Relaxed structures from a DFT study of an Al vacancy near the interface of Si3N4 on the polar faces of Al0.25Ga0.75N

They can include metastable forms and reference structures, such as a clean host or a free molecule. Learned potentials proposed many of the starting structures, and made any amorphous part.

A periodic cell (Al19Ga55H21N146Si50, charge +1), relaxed in HSE06:
291
Lattice="11.4786 0 0 -0.4415 11.4701 0 -0.3003 -0.2072 23.7841" pbc="T T T"
H 7.302 10.331 0.008
N 10.201 1.205 0.469
N 0.038 6.634 0.526
N 9.173 4.412 0.675
N 6.991 1.985 0.803
N 3.832 2.718 0.827
N 0.749 3.527 0.833
N 6.089 5.029 0.758
N 2.128 8.904 0.831
N 10.562 9.685 0.812
N 4.305 11.078 0.766
N 8.306 7.374 0.912
N 5.243 8.047 0.905
N 1.641 0.427 0.97
N 3.096 5.805 0.978
N 7.474 10.428 0.995
Ga 8.745 2.503 1.243
Ga 10.138 7.863 1.332
Al 9.253 10.974 1.315
Ga 6.542 0.274 1.418
Ga 3.381 0.897 1.434
Al 0.393 1.693 1.359
Ga 5.688 3.198 1.399
Ga 10.948 4.878 1.393
Ga 7.835 5.578 1.441
Al 4.78 6.276 1.445
Ga 1.772 7.062 1.363
Al 0.834 10.183 1.406
Ga 2.57 4.077 1.462
Ga 6.993 8.638 1.53
Ga 3.903 9.334 1.497
N 8.792 2.52 3.249
N 9.232 10.942 3.23
N 0.359 1.76 3.27
N 10.963 4.85 3.304
N 1.736 7.105 3.346
N 10.106 7.846 3.29
N 0.86 10.09 3.305
N 6.531 0.207 3.361
N 3.491 0.953 3.376
N 5.659 3.324 3.356
N 2.575 4.054 3.401
N 7.822 5.554 3.364
N 4.816 6.329 3.358
N 6.953 8.623 3.434
N 3.896 9.326 3.425
Ga 1.686 0.449 3.918
Ga 10.097 1.246 3.939
Ga 6.998 2.014 3.924
Ga 9.2 4.293 3.947
Al 3.039 5.83 3.92
Ga 10.552 9.652 3.929
Ga 3.905 2.751 3.989
Ga 0.798 3.525 3.965
Al 6.086 5.062 3.975
Ga -0.032 6.612 3.994
Ga 8.329 7.351 3.975
Al 5.216 8.089 4.004
Al 2.137 8.856 3.988
Ga 7.458 10.439 3.962
Ga 4.347 11.13 4.048
N 2.993 5.838 5.847
N 5.356 7.976 5.848
N 1.916 8.778 5.821
N 1.692 0.465 5.892
N 10.102 1.234 5.892
N 7.011 1.986 5.897
N 3.888 2.77 5.931
N 0.771 3.541 5.92
N 9.249 4.306 5.897
N 6.107 5.031 5.862
N -0.05 6.535 5.942
N 8.355 7.361 5.912
N 10.519 9.661 5.88
N 7.433 10.462 5.918
N 4.435 11.371 5.93
Al 6.589 0.236 6.541
Ga 8.778 2.512 6.512
Ga 5.668 3.25 6.532
Ga 2.557 4.056 6.528
Al 10.975 4.793 6.525
Ga 7.872 5.564 6.493
Ga 4.757 6.307 6.53
Al 1.708 7.077 6.5
Ga 10.131 7.877 6.528
Ga 6.997 8.659 6.514
Ga 9.215 10.928 6.544
Ga 3.437 0.969 6.571
Ga 0.386 1.738 6.558
Ga 0.835 10.152 6.553
N 6.559 0.224 8.444
N 10.993 4.785 8.422
N 7.829 5.553 8.432
N 1.727 7.087 8.389
N 3.42 1.011 8.536
N 0.421 1.699 8.531
N 8.767 2.505 8.455
N 5.632 3.279 8.492
N 2.608 4.01 8.488
N 4.826 6.302 8.482
N 10.116 7.91 8.474
N 6.966 8.627 8.453
N 0.843 10.197 8.525
N 9.216 10.918 8.496
N 3.936 9.345 8.674
Ga 9.201 4.311 9.03
Ga -0.04 6.595 9.028
Ga 8.329 7.354 9.014
Al 5.263 8.058 9.02
Ga 4.33 11.178 9.031
Ga 10.092 1.236 9.111
Ga 6.993 2.01 9.089
Al 3.898 2.768 9.106
Ga 0.842 3.513 9.135
Al 6.113 5.026 9.05
Ga 3.021 5.813 9.099
Ga 2.12 8.849 9.104
Ga 7.439 10.406 9.088
Al 1.716 0.453 9.175
Ga 10.558 9.693 9.19
N 6.132 4.993 10.946
N 8.349 7.376 10.924
N 5.228 8.064 10.92
N 3.904 2.762 11.009
N 9.195 4.31 10.953
N 2.967 5.835 11.046
N -0.02 6.632 10.952
N 7.44 10.405 11.05
N 4.275 11.041 11.018
N 1.689 0.448 11.101
N 10.07 1.292 11.055
N 7.042 1.983 11.059
N 0.82 3.493 11.134
N 2.162 8.794 11.086
N 10.558 9.75 11.212
Ga 10.965 4.86 11.531
Ga 6.493 0.172 11.575
Al 8.791 2.578 11.577
Ga 5.673 3.226 11.629
Ga 7.865 5.617 11.582
Ga 4.785 6.254 11.56
Ga 10.101 7.894 11.605
Ga 6.996 8.591 11.566
Al 3.924 9.241 11.568
Ga 3.469 0.969 11.707
Al 0.351 1.706 11.654
Al 1.663 7.058 11.678
Ga 2.6 4.052 11.783
Ga 9.14 11.023 11.755
Ga 0.936 10.111 11.874
H 0.231 1.505 13.232
H 3.732 1.123 13.291
N 6.111 0.044 13.406
N 8.937 2.943 13.383
N 10.79 5.195 13.457
N 8.071 5.765 13.497
N 5.006 6.098 13.457
N 9.985 7.809 13.497
N 6.974 8.277 13.452
N 4.05 8.679 13.54
N 1.387 7.146 13.55
N 5.57 3.139 13.737
N 2.947 4.279 13.667
N 9.021 -0.004 13.808
N 1.563 9.821 13.816
H 6.541 3.393 13.949
H -0.027 4.529 13.882
Si 9.145 4.562 13.933
H 4.251 9.614 13.926
Si 8.39 7.406 14.009
Si 5.482 7.612 14.039
Si -0.226 6.834 14.119
Si 4.554 4.65 14.224
H 0.447 2.648 14.31
Si 2.38 8.341 14.312
Si 5.599 1.357 14.449
H 9.32 10.976 14.361
Si 6.958 11.179 14.485
Si 8.845 1.72 14.56
N 0.548 3.388 15.013
N 7.257 1.377 15.136
Si 2.16 3.914 15.136
Si 0.892 10.6 15.111
N 1.525 0.803 15.373
N 10.669 10.652 15.53
N 9.195 4.314 15.6
N 3.359 2.752 15.707
N 5.68 7.654 15.749
N 8.456 7.853 15.714
N 4.657 0.479 15.756
N 10.095 1.836 15.764
N 6.576 10.175 15.781
N -0.395 6.786 15.868
Si 10.608 3.458 16.03
N 4.697 4.838 15.952
N 2.803 8.046 16.002
Si -0.101 0.808 16.134
Si 3.019 1.184 16.136
H 9.032 5.105 16.207
N 1.938 5.259 16.257
Si 7.027 8.586 16.29
Si 4.367 7.934 16.744
N 1.277 10.021 16.746
Si 4.528 3.35 16.846
Si 9.798 7.582 16.75
Si 5.265 10.87 16.774
H 6.406 2.056 16.927
Si 0.48 5.752 17.009
Si 3.432 5.402 17.06
Si -0.373 10.2 17.15
Si 2.502 9.163 17.445
N 4.233 9.583 17.369
N 11.062 4.214 17.47
N 5.675 2.354 17.576
H 6.808 6.052 17.696
N 2.585 1.363 17.781
N 10.292 8.916 17.787
N -0.147 0.317 17.857
N 9.399 6.431 17.944
N 6.836 0.125 18.027
N 4.048 6.71 17.951
N 7.072 8.773 18.003
N 3.488 4.009 18.059
H 2.005 0.635 18.169
N 0.599 6.749 18.439
H 8.734 2.149 18.544
Si 7.928 5.995 18.651
Si 7.362 10.365 18.727
Si 2.67 2.732 18.797
Si 10.059 3.893 18.909
Si 5.896 1.281 19.011
N 9.649 2.213 18.978
N 8.354 4.433 19.201
Si 10.565 6.517 19.23
N 2.107 8.848 19.181
Si 10.36 0.687 19.274
N 8.971 10.676 19.349
Si 10.102 9.3 19.486
Si 6.497 8.128 19.567
Si 4.27 6.285 19.672
N 4.977 -0.064 19.809
N 1.302 3.034 19.83
Si 1.599 7.269 19.784
N 10.933 4.982 19.934
N 3.818 2.293 19.972
N 5.419 4.91 20.025
N 2.561 5.865 20.124
N 7.494 6.865 20.099
N 4.89 7.93 20.119
N 6.394 2.488 20.221
N 9.893 7.778 20.17
N 6.636 9.757 20.167
Si 7.103 4.057 20.293
N 2.135 0.323 20.354
N -0.029 9.893 20.433
Si 1.715 10.066 20.418
Si 1.127 4.663 20.467
Si 4.891 3.371 20.608
Si 4.781 9.742 20.649
Si 3.768 0.732 20.651
Si 1.124 1.6 20.904
N 10.986 0.936 20.997
H -0.387 10.704 20.95
Si 8.687 7.377 21.317
H 0.148 8.224 21.346
N 0.694 7.365 21.397
N 3.137 9.893 21.515
Si 7.26 10.094 21.764
N 8.372 0.279 22.015
N 7.344 4.323 22.032
N 0.777 4.831 22.183
N 9.541 6.03 22.209
N 8.197 8.745 22.174
H 7.564 0.832 22.317
N 4.064 0.941 22.329
N 4.501 3.647 22.264
N 5.529 10.15 22.251
Si 9.808 1.257 22.371
N 1.661 2.291 22.399
N 10.106 3.037 22.38
H 5.457 6.14 22.391
Si -0.173 6.24 22.486
Si 8.954 4.407 22.685
Si 5.762 4.75 22.786
Si 4.051 10.828 22.799
Si 3.42 2.413 22.89
Si 0.362 3.35 22.892
H 1.904 8.684 23.596
H 10.197 9.453 23.575
H 7.956 7.327 23.686
H 4.971 7.901 23.67

A periodic cell (Al19Ga55H21N146Si50, net moment 3 μB), relaxed in HSE06:
291
Lattice="11.4786 0 0 -0.4415 11.4701 0 -0.3003 -0.2072 23.7841" pbc="T T T"
H 7.3 10.313 0.003
N 10.194 1.207 0.461
N 0.034 6.635 0.518
N 9.171 4.415 0.667
N 6.99 1.987 0.785
N 3.83 2.72 0.818
N 0.748 3.528 0.823
N 6.088 5.03 0.753
N 2.121 8.904 0.825
N 10.555 9.685 0.806
N 4.303 11.08 0.756
N 1.631 0.424 0.93
N 3.101 5.806 0.93
N 8.303 7.376 0.907
N 5.242 8.045 0.9
N 7.47 10.424 0.989
Ga 8.741 2.504 1.231
Al 0.401 1.685 1.341
Ga 1.787 7.047 1.344
Ga 10.137 7.862 1.324
Al 9.248 10.975 1.306
Ga 6.541 0.279 1.403
Ga 3.358 0.899 1.414
Ga 5.686 3.196 1.387
Ga 2.578 4.1 1.442
Ga 10.949 4.877 1.382
Ga 7.83 5.579 1.435
Al 4.76 6.271 1.441
Al 0.831 10.197 1.39
Ga 6.985 8.635 1.533
Ga 3.9 9.331 1.477
N 8.79 2.521 3.24
N 9.225 10.943 3.223
N 6.527 0.207 3.348
N 0.354 1.761 3.258
N 5.659 3.324 3.346
N 10.96 4.849 3.295
N 1.729 7.105 3.336
N 10.1 7.845 3.284
N 0.852 10.086 3.294
N 3.486 0.958 3.36
N 2.572 4.057 3.389
N 7.821 5.554 3.358
N 4.817 6.331 3.355
N 6.945 8.622 3.435
N 3.889 9.325 3.41
Ga 1.683 0.45 3.895
Ga 10.094 1.247 3.928
Ga 6.996 2.014 3.913
Ga 0.8 3.526 3.95
Ga 9.197 4.293 3.939
Al 3.04 5.832 3.906
Al 2.131 8.854 3.933
Ga 10.544 9.652 3.915
Ga 3.9 2.756 3.972
Al 6.081 5.063 3.97
Ga -0.034 6.61 3.978
Ga 8.322 7.351 3.975
Al 5.207 8.086 4.026
Ga 7.45 10.436 3.957
Ga 4.339 11.131 3.996
N 2.998 5.838 5.836
N 1.897 8.782 5.803
N 1.685 0.471 5.877
N 10.097 1.231 5.884
N 7.008 1.972 5.889
N 3.89 2.766 5.918
N 0.773 3.546 5.908
N 9.252 4.305 5.89
N 6.108 5.026 5.854
N -0.038 6.544 5.931
N 8.353 7.363 5.909
N 5.301 8.025 5.862
N 10.527 9.658 5.87
N 7.433 10.457 5.912
N 4.431 11.397 5.901
Al 6.613 0.233 6.541
Ga 0.377 1.747 6.546
Ga 8.772 2.512 6.502
Ga 5.672 3.255 6.521
Ga 2.566 4.058 6.512
Al 10.976 4.797 6.513
Ga 7.868 5.566 6.483
Ga 4.771 6.327 6.511
Al 1.714 7.045 6.499
Ga 10.121 7.873 6.521
Ga 6.968 8.649 6.503
Ga 9.211 10.921 6.535
Ga 3.412 1 6.57
Ga 0.806 10.183 6.557
N 6.555 0.22 8.434
N 8.764 2.504 8.447
N 10.994 4.788 8.411
N 7.831 5.552 8.425
N 1.73 7.087 8.379
N 6.967 8.626 8.449
N 3.416 1.012 8.522
N 0.419 1.701 8.519
N 5.634 3.276 8.484
N 2.611 4.01 8.476
N 4.83 6.297 8.474
N 10.117 7.911 8.467
N 0.841 10.199 8.517
N 9.214 10.917 8.489
N 3.935 9.333 8.633
Ga 9.201 4.311 9.021
Al 6.113 5.024 9.042
Ga -0.039 6.597 9.021
Ga 8.327 7.355 9.006
Al 5.263 8.055 9.01
Ga 4.325 11.176 9.043
Ga 10.09 1.237 9.103
Ga 6.991 2.006 9.089
Al 3.899 2.767 9.099
Ga 0.845 3.516 9.124
Ga 3.03 5.813 9.091
Ga 2.121 8.848 9.101
Ga 7.435 10.403 9.087
Al 1.715 0.457 9.17
Ga 10.554 9.694 9.188
N 9.198 4.311 10.945
N 6.133 4.994 10.938
N -0.016 6.638 10.944
N 8.349 7.377 10.917
N 5.224 8.072 10.909
N 10.07 1.294 11.046
N 3.904 2.766 10.998
N 2.967 5.84 11.036
N 7.435 10.409 11.048
N 4.269 11.052 10.995
N 1.687 0.452 11.088
N 7.042 1.98 11.057
N 0.822 3.496 11.122
N 2.168 8.803 11.073
N 10.557 9.754 11.206
Ga 10.969 4.863 11.522
Ga 6.471 0.167 11.588
Al 0.353 1.709 11.643
Al 8.79 2.579 11.572
Ga 5.672 3.227 11.625
Ga 7.864 5.617 11.574
Ga 4.787 6.264 11.552
Ga 10.101 7.897 11.598
Ga 6.99 8.591 11.558
Al 3.929 9.257 11.57
Ga 3.475 0.968 11.7
Al 1.669 7.067 11.673
Ga 2.605 4.057 11.778
Ga 9.134 11.027 11.753
Ga 0.941 10.116 11.866
H 0.235 1.508 13.221
H 3.707 1.119 13.281
N 6.097 0.028 13.419
N 8.944 2.946 13.377
N 10.797 5.198 13.448
N 5.012 6.1 13.449
N 6.977 8.274 13.444
N 8.078 5.766 13.489
N 1.387 7.156 13.543
N 9.987 7.811 13.489
N 4.053 8.685 13.537
N 5.572 3.139 13.728
N 2.949 4.28 13.653
N 9.022 0.006 13.803
N 1.57 9.833 13.808
H 6.541 3.394 13.942
H -0.018 4.534 13.872
Si 9.153 4.565 13.924
H 4.26 9.62 13.921
Si 8.391 7.408 14
Si 5.484 7.613 14.031
Si -0.219 6.84 14.109
Si 4.549 4.652 14.211
H 0.452 2.65 14.301
Si 2.381 8.348 14.303
H 9.318 10.984 14.356
Si 5.612 1.356 14.451
Si 6.956 11.196 14.482
Si 8.844 1.728 14.562
N 0.555 3.391 15.003
N 7.265 1.392 15.145
Si 2.173 3.909 15.119
Si 0.898 10.607 15.104
N 1.529 0.808 15.372
N 10.674 10.657 15.523
N 9.204 4.317 15.59
N 3.369 2.749 15.7
N 5.683 7.66 15.742
N 8.459 7.856 15.706
N 4.661 0.48 15.762
N 10.103 1.841 15.76
N 6.586 10.184 15.78
N 4.697 4.842 15.941
N -0.392 6.791 15.86
Si 10.618 3.462 16.019
N 2.805 8.053 15.995
Si -0.094 0.813 16.129
Si 3.025 1.188 16.136
H 9.041 5.107 16.198
N 1.941 5.259 16.246
Si 7.03 8.593 16.281
Si 9.801 7.586 16.74
Si 4.369 7.937 16.736
N 1.281 10.025 16.74
Si 4.53 3.352 16.836
Si 5.267 10.873 16.769
H 6.411 2.065 16.919
Si 3.434 5.403 17.048
Si 0.486 5.755 16.999
Si -0.369 10.204 17.142
Si 2.506 9.166 17.437
N 4.238 9.583 17.367
N 11.065 4.22 17.46
N 5.685 2.368 17.572
H 6.808 6.057 17.686
N 2.588 1.365 17.78
N 10.294 8.92 17.779
N -0.146 0.319 17.852
N 9.398 6.436 17.935
N 4.048 6.712 17.942
N 6.839 0.129 18.023
N 7.076 8.776 17.995
N 3.491 4.015 18.053
H 2.029 0.63 18.183
N 0.599 6.753 18.43
H 8.74 2.15 18.52
Si 7.927 6 18.642
Si 7.363 10.368 18.72
Si 2.67 2.739 18.788
Si 10.059 3.898 18.898
Si 5.9 1.289 19.001
N 9.649 2.216 18.967
N 8.353 4.437 19.191
Si 10.565 6.521 19.219
N 2.106 8.852 19.174
Si 10.361 0.691 19.267
N 8.972 10.68 19.342
Si 10.103 9.305 19.478
Si 6.497 8.133 19.558
Si 4.269 6.287 19.662
N 4.976 -0.056 19.799
N 1.298 3.039 19.815
Si 1.599 7.272 19.777
N 10.929 4.986 19.923
N 3.813 2.302 19.969
N 5.42 4.914 20.017
N 2.559 5.869 20.116
N 7.493 6.869 20.09
N 4.89 7.934 20.11
N 6.394 2.493 20.215
N 9.892 7.782 20.16
N 6.635 9.761 20.158
N 2.135 0.327 20.348
Si 7.101 4.063 20.285
N -0.03 9.897 20.427
Si 1.715 10.071 20.412
Si 1.123 4.666 20.458
Si 3.768 0.74 20.643
Si 4.892 3.376 20.602
Si 4.78 9.749 20.64
Si 1.125 1.607 20.895
H -0.387 10.709 20.943
N 10.986 0.942 20.988
Si 8.686 7.381 21.309
H 0.145 8.228 21.337
N 0.691 7.368 21.388
N 3.137 9.896 21.506
Si 7.258 10.099 21.755
N 8.371 0.283 22.007
N 7.343 4.329 22.023
N 0.768 4.834 22.171
N 9.538 6.034 22.2
N 8.196 8.75 22.163
N 5.528 10.156 22.241
H 7.566 0.831 22.325
N 4.063 0.947 22.32
N 4.505 3.65 22.256
Si 9.808 1.26 22.366
N 1.664 2.305 22.382
N 10.104 3.04 22.371
H 5.461 6.144 22.383
Si -0.175 6.243 22.48
Si 8.952 4.41 22.678
Si 5.759 4.755 22.783
Si 4.049 10.834 22.791
Si 3.418 2.42 22.882
Si 0.364 3.355 22.884
H 1.896 8.685 23.59
H 10.191 9.454 23.569
H 7.95 7.329 23.682
H 4.972 7.889 23.665

A periodic cell (Al19Ga55H21N146Si50, net moment 1 μB), relaxed in HSE06:
291
Lattice="11.4786 0 0 -0.4415 11.4701 0 -0.3003 -0.2072 23.7841" pbc="T T T"
H 7.299 10.305 0.002
N 10.194 1.207 0.46
N 0.034 6.635 0.516
N 9.17 4.415 0.666
N 6.99 1.987 0.783
N 3.83 2.72 0.817
N 0.748 3.528 0.822
N 6.088 5.031 0.753
N 2.122 8.904 0.826
N 10.554 9.684 0.803
N 4.302 11.079 0.757
N 1.631 0.425 0.93
N 3.102 5.806 0.929
N 8.302 7.376 0.907
N 5.242 8.045 0.901
N 7.47 10.422 0.988
Ga 8.741 2.505 1.231
Al 0.401 1.685 1.341
Ga 1.787 7.046 1.341
Ga 10.135 7.862 1.323
Al 9.247 10.974 1.305
Ga 6.542 0.278 1.4
Ga 3.358 0.899 1.413
Ga 5.686 3.196 1.387
Ga 2.579 4.101 1.442
Ga 10.948 4.876 1.381
Ga 7.829 5.579 1.435
Al 4.76 6.273 1.446
Al 0.83 10.197 1.386
Ga 6.983 8.633 1.538
Ga 3.902 9.329 1.481
N 8.79 2.52 3.239
N 9.224 10.943 3.222
N 6.528 0.207 3.346
N 0.355 1.761 3.258
N 5.66 3.323 3.345
N 10.96 4.848 3.294
N 1.728 7.104 3.333
N 10.1 7.844 3.282
N 0.848 10.087 3.291
N 3.486 0.959 3.359
N 2.572 4.058 3.389
N 7.821 5.553 3.358
N 4.817 6.331 3.357
N 6.945 8.622 3.437
N 3.888 9.325 3.415
Ga 1.682 0.45 3.891
Ga 10.094 1.246 3.927
Ga 6.996 2.014 3.912
Ga 0.801 3.526 3.949
Ga 9.197 4.293 3.938
Al 3.043 5.833 3.906
Al 2.127 8.852 3.918
Ga 10.541 9.651 3.912
Ga 3.901 2.758 3.97
Al 6.081 5.064 3.972
Ga -0.036 6.609 3.976
Ga 8.321 7.351 3.978
Ga 7.449 10.433 3.957
Ga 4.34 11.131 3.986
Al 5.211 8.083 4.057
N 3.001 5.84 5.836
N 1.864 8.777 5.792
N 4.877 -0.05 5.894
N 1.685 0.47 5.877
N 10.098 1.229 5.883
N 7.009 1.97 5.888
N 3.891 2.767 5.916
N 0.775 3.546 5.908
N 9.254 4.303 5.889
N 6.111 5.021 5.855
N -0.037 6.542 5.929
N 8.36 7.36 5.91
N 5.278 8.05 5.879
N 10.524 9.656 5.868
N 7.433 10.454 5.912
Al 6.622 0.234 6.541
Ga 0.375 1.749 6.545
Ga 8.774 2.512 6.501
Ga 5.675 3.257 6.52
Ga 2.57 4.062 6.511
Al 10.976 4.795 6.511
Ga 7.868 5.566 6.481
Ga 4.785 6.35 6.501
Al 1.712 7.032 6.499
Ga 10.119 7.87 6.521
Ga 6.949 8.635 6.492
Ga 9.206 10.918 6.533
Ga 3.407 1.01 6.572
Ga 0.79 10.191 6.56
N 6.556 0.219 8.433
N 8.765 2.503 8.446
N 10.995 4.788 8.41
N 7.833 5.551 8.424
N 1.733 7.089 8.378
N 6.97 8.625 8.448
N 3.416 1.012 8.523
N 0.42 1.701 8.519
N 5.635 3.274 8.484
N 2.612 4.011 8.475
N 4.832 6.296 8.474
N 10.12 7.911 8.467
N 0.841 10.199 8.518
N 9.215 10.917 8.488
N 3.932 9.337 8.66
Ga 9.202 4.311 9.02
Al 6.114 5.024 9.04
Ga -0.039 6.596 9.021
Ga 8.328 7.355 9.004
Al 5.27 8.049 9.007
Ga 10.091 1.236 9.102
Ga 6.992 2.006 9.088
Al 3.9 2.77 9.1
Ga 0.846 3.516 9.124
Ga 3.035 5.813 9.089
Ga 2.111 8.846 9.112
Ga 7.435 10.398 9.085
Ga 4.328 11.187 9.05
Al 1.714 0.458 9.172
Ga 10.552 9.693 9.189
N 9.2 4.31 10.945
N 6.134 4.993 10.937
N -0.015 6.637 10.943
N 8.351 7.376 10.916
N 5.224 8.073 10.908
N 10.071 1.294 11.046
N 3.905 2.765 10.998
N 2.967 5.84 11.035
N 7.435 10.409 11.047
N 4.27 11.052 10.998
N 1.687 0.451 11.089
N 7.043 1.979 11.057
N 0.823 3.495 11.121
N 2.168 8.802 11.078
N 10.558 9.753 11.206
Ga 10.97 4.862 11.521
Ga 6.474 0.167 11.589
Al 0.353 1.709 11.643
Al 8.791 2.579 11.571
Ga 5.673 3.227 11.625
Ga 7.865 5.617 11.573
Ga 4.789 6.263 11.55
Ga 10.101 7.896 11.598
Ga 6.991 8.59 11.556
Al 3.93 9.256 11.574
Ga 3.474 0.968 11.703
Al 1.669 7.065 11.675
Ga 2.605 4.057 11.778
Ga 9.134 11.027 11.753
Ga 0.94 10.117 11.87
H 0.235 1.507 13.221
H 3.702 1.117 13.283
N 6.097 0.028 13.42
N 8.945 2.945 13.377
N 10.797 5.198 13.447
N 5.012 6.1 13.448
N 6.977 8.274 13.443
N 8.078 5.766 13.488
N 1.388 7.155 13.544
N 9.988 7.811 13.489
N 4.054 8.685 13.537
N 5.572 3.138 13.728
N 2.949 4.28 13.653
N 9.022 0.005 13.802
N 1.57 9.833 13.809
H 6.542 3.395 13.942
H -0.017 4.534 13.872
Si 9.154 4.565 13.923
H 4.26 9.619 13.924
Si 8.392 7.408 14
Si 5.485 7.613 14.031
Si -0.219 6.839 14.11
Si 4.549 4.652 14.211
H 0.453 2.65 14.301
Si 2.381 8.347 14.305
H 9.319 10.984 14.356
Si 5.615 1.357 14.453
Si 6.957 11.196 14.483
Si 8.845 1.728 14.561
N 0.556 3.391 15.003
N 7.267 1.392 15.145
Si 2.174 3.909 15.12
Si 0.898 10.607 15.105
N 1.53 0.808 15.372
N 10.674 10.657 15.524
N 9.204 4.317 15.589
N 3.37 2.749 15.7
N 5.683 7.66 15.742
N 8.459 7.856 15.706
N 4.662 0.481 15.763
N 10.104 1.841 15.759
N 6.586 10.184 15.78
N 4.697 4.842 15.941
N -0.392 6.791 15.86
Si 10.618 3.462 16.019
N 2.805 8.052 15.995
Si -0.093 0.813 16.129
Si 3.026 1.188 16.136
H 9.04 5.107 16.197
N 1.941 5.259 16.245
Si 7.03 8.593 16.281
Si 9.801 7.585 16.741
Si 4.369 7.937 16.736
N 1.281 10.025 16.741
Si 4.53 3.353 16.836
Si 5.267 10.873 16.769
H 6.412 2.066 16.92
Si 3.434 5.403 17.048
Si 0.486 5.755 16.999
Si -0.369 10.204 17.143
Si 2.506 9.166 17.438
N 4.238 9.583 17.367
N 11.065 4.22 17.46
N 5.686 2.369 17.572
H 6.808 6.057 17.687
N 2.589 1.365 17.779
N 10.294 8.92 17.779
N -0.146 0.319 17.852
N 9.398 6.436 17.935
N 4.048 6.712 17.942
N 6.839 0.129 18.023
N 7.076 8.776 17.995
N 3.491 4.015 18.052
H 2.033 0.628 18.184
N 0.599 6.754 18.43
H 8.738 2.151 18.525
Si 7.927 6 18.642
Si 7.363 10.369 18.72
Si 2.671 2.739 18.788
Si 10.059 3.898 18.898
Si 5.899 1.289 19.001
N 9.649 2.216 18.967
N 8.353 4.437 19.191
Si 10.565 6.521 19.219
N 2.106 8.852 19.174
Si 10.361 0.692 19.267
N 8.972 10.68 19.342
Si 10.103 9.305 19.478
Si 6.497 8.133 19.558
Si 4.269 6.287 19.662
N 4.976 -0.056 19.799
N 1.298 3.038 19.815
Si 1.599 7.272 19.777
N 10.929 4.986 19.922
N 3.813 2.302 19.969
N 5.419 4.914 20.016
N 2.559 5.869 20.116
N 7.493 6.869 20.09
N 4.89 7.934 20.109
N 6.394 2.493 20.215
N 9.891 7.782 20.16
N 6.635 9.761 20.158
N 2.135 0.327 20.347
Si 7.101 4.063 20.286
N -0.03 9.897 20.426
Si 1.715 10.07 20.412
Si 1.123 4.666 20.458
Si 3.768 0.74 20.643
Si 4.892 3.376 20.602
Si 4.78 9.749 20.64
Si 1.125 1.607 20.895
H -0.387 10.709 20.943
N 10.986 0.942 20.988
Si 8.686 7.381 21.309
H 0.145 8.228 21.337
N 0.69 7.368 21.387
N 3.137 9.896 21.506
Si 7.258 10.1 21.755
N 8.37 0.284 22.006
N 7.342 4.33 22.023
N 0.768 4.834 22.17
N 9.538 6.034 22.199
N 8.196 8.751 22.162
N 5.527 10.157 22.24
H 7.565 0.832 22.324
N 4.063 0.946 22.32
N 4.505 3.65 22.256
Si 9.807 1.26 22.366
N 1.664 2.305 22.382
N 10.104 3.04 22.371
H 5.46 6.144 22.382
Si -0.176 6.243 22.479
Si 8.952 4.41 22.678
Si 5.759 4.755 22.784
Si 4.048 10.834 22.792
Si 3.418 2.42 22.882
Si 0.364 3.355 22.884
H 1.9 8.686 23.591
H 10.188 9.453 23.567
H 7.947 7.329 23.682
H 4.971 7.889 23.666
